Simulation summary

r2SCAN with HSE06 band edges run on TiS/GaN(0001) (remark: this method failed its lab check) finished: barrier height ΦBn = 0.09 eV, barrier height ΦBp = 3.06 eV
r2SCAN+rVV10 with HSE06 band edges run on tetragonal NbP(103) deposited on tetragonal CuInS2(101) (remark: this method failed a lab check: a barrier's change between two metals on one substrate) finished: barrier height ΦBn = 0.57 eV, barrier height ΦBp = 0.62 eV
r2SCAN+rVV10 with HSE06 band edges run on hexagonal PdTe(10-10) deposited on hexagonal BaAgP(10-10) (remark: this method failed a lab check: a barrier's change between two metals on one substrate) finished: barrier height ΦBn = 0.84 eV, barrier height ΦBp = -0.11 eV
r2SCAN with HSE06 band edges run on Co/4H-SiC(0001) (remark: this method failed its lab check) finished: barrier height ΦBn = 1.48 eV, barrier height ΦBp = 1.66 eV [measured: Co on SiC (6H): Schottky barrier for electrons 1.39 eV (300 K value of linear temperature fit, C-V)]
r2SCAN+rVV10 with HSE06 band edges run on interface between Pt(001) and Ti-terminated PbTiO3(100) (tetragonal perovskite structure) finished: barrier height ΦBn = 1.43 eV
r2SCAN with HSE06 band edges run on TaN/CdS(0001) (remark: this method failed a lab check: a barrier's change between two contacts on one III–V crystal; this method failed a lab check: a barrier's change between two nitrides or other such compounds on Si or Ge) finished: barrier height ΦBn = 0.09 eV, barrier height ΦBp = 2.08 eV
r2SCAN+rVV10 with HSE06 band edges run on orthorhombic TiSi(110) deposited on cubic BaSnO3(110) (remark: this method failed a lab check: a barrier's change between two metals on one substrate) finished: barrier height ΦBn = -0.44 eV, barrier height ΦBp = 3.03 eV
r2SCAN+rVV10 with HSE06 band edges run on interface between TiN(001) and HfSiO4(100) (zircon structure) finished: barrier height ΦBn = 1.69 eV